Calculated properties

1. La$_2$Sn$_5$ (space group No. 65): DFT (r2SCAN) average Bader charge of La 1.35 e, average Bader charge of Sn -0.54 e
2. CaNi$_2$Sb$_2$ (space group No. 129): DFT (r2SCAN) average Bader charge of Ca 1.42 e, average Bader charge of Ni -0.39 e, average Bader charge of Sb -0.33 e
3. BaCu$_2$(PO$_4$)$_2$ (space group No. 2): r2SCAN+U average Bader charge of Ba 1.71 e, average Bader charge of Cu 1.30 e, average Bader charge of P 3.86 e, average Bader charge of O -1.50 e
4. Ni(BF4)F (space group C2/c): r2SCAN+U average Bader charge of Ni 1.55 e, average Bader charge of B 2.53 e, average Bader charge of F -0.82 e
5. La2Pt2Au3 (space group C2/m): DFT (r2SCAN) average Bader charge of La 1.66 e, average Bader charge of Pt -0.96 e, average Bader charge of Au -0.46 e
6. Rh$_3$GaB (space group No. 194): DFT (r2SCAN) average Bader charge of Rh -0.30 e, average Bader charge of Ga 0.59 e, average Bader charge of B 0.32 e
7. Ba$_8$Bi$_{10}$O$_{27}$ (space group No. 148): DFT (r2SCAN) average Bader charge of Ba 1.60 e, average Bader charge of Bi 2.14 e, average Bader charge of O -1.27 e
8. C$_{12}$H$_{21}$NO$_2$ (space group No. 9): r2SCAN+rVV10 average Bader charge of C 0.17 e, average Bader charge of H 0.08 e, average Bader charge of O -1.19 e, average Bader charge of N -1.32 e
9. Na$_3$Ca$_3$AlAs$_4$ (space group No. 186): r2SCAN+rVV10 average Bader charge of Na 0.81 e, average Bader charge of Ca 1.41 e, average Bader charge of Al 1.99 e, average Bader charge of As -2.16 e
10. NiCuSn2 (space group P21/m): DFT (r2SCAN) average Bader charge of Ni -0.45 e, average Bader charge of Cu -0.22 e, average Bader charge of Sn 0.34 e
11. Ta$_2$NbPd$_8$ (space group No. 12): DFT (r2SCAN) average Bader charge of Ta 1.55 e, average Bader charge of Nb 1.47 e, average Bader charge of Pd -0.57 e
12. Mg$_2$Pd$_5$Sb (space group No. 55): DFT (r2SCAN) average Bader charge of Mg 1.61 e, average Bader charge of Pd -0.71 e, average Bader charge of Sb 0.31 e
13. Na4Ge2Te5 (space group P-1): r2SCAN+rVV10 average Bader charge of Na 0.85 e, average Bader charge of Ge 0.37 e, average Bader charge of Te -0.83 e
14. W3Te2S4 (space group P3m1): r2SCAN+rVV10 average Bader charge of W 1.20 e, average Bader charge of Te -0.30 e, average Bader charge of S -0.75 e
15. TaBe$_3$ (space group No. 166): DFT (r2SCAN) average Bader charge of Ta 0.25 e, average Bader charge of Be -0.08 e
16. VGa$_2$Al$_8$ (space group No. 12): DFT (r2SCAN) average Bader charge of V 0.31 e, average Bader charge of Ga -0.85 e, average Bader charge of Al 0.17 e
17. KAg$_2$MnCl$_8$ (space group No. 2): r2SCAN+U+rVV10 average Bader charge of K 0.88 e, average Bader charge of Ag 0.82 e, average Bader charge of Mn 1.60 e, average Bader charge of Cl -0.52 e
18. BaSrGe (space group No. 62): DFT (r2SCAN) average Bader charge of Ba 1.12 e, average Bader charge of Sr 1.25 e, average Bader charge of Ge -2.37 e
19. ordered YGa$_{4.5}$Al$_{0.5}$ (space group No. 123): DFT (r2SCAN) average Bader charge of Y 1.51 e, average Bader charge of Ga -0.43 e, average Bader charge of Al 0.85 e
20. NiScInTe$_3$ (space group No. 63): r2SCAN+rVV10 average Bader charge of Ni 0.02 e, average Bader charge of Sc 1.62 e, average Bader charge of In 0.67 e, average Bader charge of Te -0.77 e
21. BaCuGaP2 (space group C2/m): DFT (r2SCAN) average Bader charge of Ba 1.34 e, average Bader charge of Cu 0.24 e, average Bader charge of Ga 0.77 e, average Bader charge of P -1.18 e
22. ordered Ba$_{0.5}$Ca$_{0.5}$Ag (space group No. 123): DFT (r2SCAN) average Bader charge of Ba 1.09 e, average Bader charge of Ca 1.35 e, average Bader charge of Ag -1.22 e
23. Ca$_2$Pt$_2$Ga$_3$Ge (space group No. 8): DFT (r2SCAN) average Bader charge of Ca 1.39 e, average Bader charge of Pt -1.47 e, average Bader charge of Ga 0.12 e, average Bader charge of Ge -0.19 e
24. LaScPt$_2$Zn (space group No. 119): DFT (r2SCAN) average Bader charge of La 1.61 e, average Bader charge of Sc 1.58 e, average Bader charge of Pt -1.61 e, average Bader charge of Zn 0.04 e
25. YPtGa$_3$ (space group No. 107): DFT (r2SCAN) average Bader charge of Y 1.76 e, average Bader charge of Pt -1.64 e, average Bader charge of Ga -0.04 e
26. AgPtAsS$_2$ (space group No. 36): DFT (r2SCAN) average Bader charge of Ag 0.44 e, average Bader charge of Pt 0.08 e, average Bader charge of As 0.56 e, average Bader charge of S -0.54 e
27. ZrW5Mo6 (space group Immm): DFT (r2SCAN) average Bader charge of Zr 1.24 e, average Bader charge of W -0.14 e, average Bader charge of Mo -0.09 e
28. Ni$_5$GaSe$_8$ (space group No. 216): DFT (r2SCAN) average Bader charge of Ni 0.59 e, average Bader charge of Ga 1.02 e, average Bader charge of Se -0.49 e
29. PaTl$_2$Po$_3$ (space group No. 12): r2SCAN+rVV10 average Bader charge of Pa 1.72 e, average Bader charge of Tl 0.39 e, average Bader charge of Po -0.83 e
30. SrLa$_2$C (space group No. 164): DFT (r2SCAN) average Bader charge of Sr -0.11 e, average Bader charge of La 1.08 e, average Bader charge of C -2.05 e
31. CaSbF$_5$ (space group No. 15): DFT (r2SCAN) average Bader charge of Ca 1.70 e, average Bader charge of Sb 2.25 e, average Bader charge of F -0.79 e
32. KNiPaO$_4$ (space group No. 74): r2SCAN+U average Bader charge of K 0.83 e, average Bader charge of Ni 1.29 e, average Bader charge of Pa 2.88 e, average Bader charge of O -1.25 e